Computed values

- N on O's site near the interface of amorphous Al2O3 on β-Ga2O3(-201), interface 1, 1.1 Å deep in β-Ga2O3: r2SCAN (remark: one site in one model; the same calculation in HSE06 missed its lab check) (+1/0) trap energy level above the β-Ga2O3 valence band (E_T − E_V) 0.48 eV, (0/-1) trap energy level above the β-Ga2O3 valence band (E_T − E_V) 2.16 eV
- O vacancy plus Cl close to the interface between amorphous SiO2 and β-phase Ga2O3(-201), interface 1, 1.0 Å deep in β-Ga2O3: HISS (remark: one site in one model; the same calculation in HSE06 missed its lab check) (+1/0) trap energy level above the β-Ga2O3 valence band (E_T − E_V) 4.84 eV, (0/-1) trap energy level above the β-Ga2O3 valence band (E_T − E_V) 5.28 eV